Simulation summary

Q: What does r2SCAN+rVV10 give for a single Hf adatom at an A step (with a square microfacet) of Os(0001)?
A: The step-foot site energy referenced to the terrace is -1.552 eV.